Calculated properties

crystal & system & functional & remark & segregation energy from the film's middle (negative if favorable) [eV per N] \\
\hline
a free-standing (101) film of 6 cation layers cut from anatase (I41/amd) TiO2 & 2×1 cell, bare, doped with 2 N for O and 1 O vacancy per 39 Å² cell, dopants in the second cation layer & one-shot HSE06 on r²SCAN+rVV10 orbitals and geometries & the same calculation in r2SCAN+rVV10 missed its lab check & 0.004 \\